Computed values

Within rev-vdW-DF2, SiH2OCH3* on Si-terminated HfSi(210) (cell axes b < c < a) is found to have a shortest bond from adsorbate O to surface Hf of 2.25 Å, a shortest bond from adsorbate Si to surface Si of 2.33 Å, a shortest bond from adsorbate Si to surface Hf of 2.78 Å, a shortest bond from adsorbate H to surface Hf of 2.09 Å, a C-H bond length within the adsorbate of 1.10 Å and a C-O bond length within the adsorbate of 1.45 Å.